Calculated properties

compound & space group & theory & electronic density of states N(E$_{F}$) with SO coupling [per eV per atom] \\
\hline
Au-Al-Sn compound Au$_{5}$AlSn$_{2}$ & C2/m & r2SCAN & 0.32 \\
Pt$_{2}$CuGe (platinum copper germanide) & Cmcm & r2SCAN & 0.32 \\